Calculated properties

| Formula | System | Functional | Remark | EA [eV] |
|---|---|---|---|---|
| PtPI | sheet, +1% in-plane biaxial strain | PBEsol | doubtful | 3.84 |
| tungsten molybdenum telluride (WMoTe<sub>4</sub>) | sheet | HSE06 | - | 3.47 |
| lithium scandium gallium sulfide (Li<sub>3</sub>ScGa<sub>2</sub>S<sub>6</sub>) | sheet, cell parameters taken from Li<sub>3</sub>AlGa<sub>2</sub>S<sub>6</sub> | HSE06 | - | 3.90 |
| antimony triselenide | sheet | HSE06@PBE | - | 4.13 |
| Cr<sub>4</sub>S<sub>3</sub>OBr<sub>4</sub> | sheet, +0.5% in-plane biaxial strain | HSE03 | doubtful: the step to a band edge, which was taken from another method's bands, may not hold here | 5.11 |
| indium gallium sulfide (InGaS<sub>3</sub>) | sheet, cell parameters taken from InGaSe<sub>3</sub> | HSE03 | doubtful | 6.29 |
| VSe2 | sheet, on the lattice of MoSe2 | HSE06 | - | 5.13 |
| hafnium zirconium sulfide (Hf<sub>2</sub>ZrS<sub>6</sub>) | sheet, +1% in-plane biaxial strain | HSE06@PBE | - | 4.73 |
| Mo<sub>2</sub>SeS<sub>3</sub> | sheet | RPBE | doubtful | 3.96 |
| cadmium zinc bromide (CdZnBr<sub>4</sub>) | sheet | LDA | - | 3.86 |
| Mo<sub>3</sub>S<sub>4</sub>Se<sub>2</sub> | sheet | PW91 | doubtful | 4.43 |
| TiSSe | sheet, on the lattice of SnSSe | HSE06 | - | 5.30 |
| molybdenum disulphide | sheet | PBE | - | 4.25 |
| ZnGeI6 | sheet | PBE0@PBE | - | 5.39 |
| Zr<sub>3</sub>Cl<sub>4</sub>F<sub>2</sub> | sheet | AM05 | - | 2.86 |
| AgBiPCl | sheet, +2% in-plane biaxial strain | PBEsol | doubtful | 3.86 |
| gallium selenide | sheet, +2.4% in-plane biaxial strain | AM05 | - | 4.18 |
| CdHgI4 | sheet | LDA | - | 4.83 |
| lead tin oxide (PbSnO<sub>2</sub>) | sheet | MS2 | - | 2.21 |
| HfTe2I2 | sheet | r2SCAN+D3(BJ) | - | 4.10 |
| arsenic(III) sulfide | sheet | rSCAN | - | 3.80 |
| tin monoxide | sheet | PBEsol | - | 2.52 |
| Ge<sub>4</sub>S<sub>5</sub>Se<sub>3</sub> | sheet, cell parameters taken from Sn<sub>4</sub>S<sub>5</sub>Se<sub>3</sub> | PBEsol | doubtful | 5.99 |
| Sb<sub>2</sub>Se<sub>2</sub>Te | sheet | r2SCAN | doubtful | 4.24 |